## elementary step Mo(CO)5* + * → Mo(CO)4* + CO* on Mo(321)
rev-vdW-DF2 results
remark: this method missed its lab check; the barrier may be too low, as DFT didn't follow the whole path
activation barrier from the adsorbed reactant: 0.18 eV

## CH₂CHC* → CHCHC* + H* on Ru(0001)
optB88-vdW//rev-vdW-DF2 results
remark: the same calculation in rev-vdW-DF2 missed its lab check
activation barrier from the adsorbed reactant: 0.38 eV

## CH₃N* → CH₂N* + H* on the Si/Ti-terminated C54-TiSi₂(131) surface (lattice parameters a < b < c)
RPBE//rev-vdW-DF2 results
activation barrier from the adsorbed reactant: 0.95 eV

## CHCHCHCHCH* → CHCHCHCHC* + H* on Ir(111)
rev-vdW-DF2 results
remark: this method missed its lab check
activation barrier from the adsorbed reactant: 0.33 eV

## elementary step SiH_ad → H_ad + Si_ad on the Rh(111) surface in the presence of 7.9 coadsorbed CO per nm², lateral cell area: 1.01 nm²
r2SCAN+rVV10//rev-vdW-DF2 results
remark: the same calculation in rev-vdW-DF2 missed its lab check on clean surfaces' barriers; the barrier may be too high, as the path starts above the reactants' lowest state; the slab's lower magnetic state isn't used
activation barrier from the adsorbed reactant: 0.60 eV
reverse activation barrier from the separately adsorbed products: 0.41 eV

## reaction Ta(Cp)* → Ta(cyclo[CCHCHCHCH])* + H* on Al-terminated Al3Ta(110)
r2SCAN+rVV10//rev-vdW-DF2 results
remark: the same calculation in rev-vdW-DF2 missed its lab check
activation barrier from the adsorbed reactant: 1.92 eV

## surface decomposition of (CH₃)₃CNH* to (CH₃)₃CN* + H* on the Si termination of tetragonal-phase MoSi₂(112)
optB88-vdW//rev-vdW-DF2 results
remark: the same calculation in rev-vdW-DF2 missed its lab check
activation barrier from the adsorbed reactant: 1.50 eV

## the reaction CH* → C* + H* on Mo/N-terminated β-Mo2N(001)
optB88-vdW//rev-vdW-DF2 results
remark: the same calculation in rev-vdW-DF2 missed its lab check
activation barrier from the adsorbed reactant: 0.57 eV

## CO₂* → CO* + O* on W(110)
rev-vdW-DF2 results
remark: this method missed its lab check
activation barrier from the adsorbed reactant: 0.17 eV
energy of the transition state relative to the gas-phase reactant: -1.45 eV

## surface decomposition of WBr₄* to WBr₃* + Br* on the Si termination of tetragonal-phase WSi₂(112)
optB88-vdW//rev-vdW-DF2 results
remark: the same calculation in rev-vdW-DF2 missed its lab check; the surface itself rearranges; the saddle has no imaginary mode on a rigid slab; the saddle is mainly another motion than the bond's breaking; further bonds break past the saddle
activation barrier from the adsorbed reactant: 0.04 eV

## Rh(CH₂CHCH₂)₂(CH₂CHCH)* → Rh(CH₂CHCH₂)₂* + CH₂CHCH* step on Si-terminated RhSi(011), MnP prototype, with b < a < c
r2SCAN+rVV10//rev-vdW-DF2 results
remark: the same calculation in rev-vdW-DF2 missed its lab check; the saddle has no imaginary mode on a rigid slab; the barrier may be too low, as DFT didn't follow the whole path
activation barrier from the adsorbed reactant: 0.72 eV